Formula & Symmetry & Functional & Result & experimental value \\
\hline
CaC2 & I4/mmm & HSE06+D3 & heat of formation -0.04 eV/atom & formation enthalpy = -62.7 kJ/mol (298 K) \\
CaTi2O4-type magnesium chromite & - & r2SCAN+D4 & isotropic shear modulus 108 GPa; E_iso 277 GPa; Poisson's ratio (polycrystalline average) 0.278; second-order elastic constant C11 400 GPa; second-order elastic constant C12 127 GPa; second-order elastic constant C13 79.6 GPa & - \\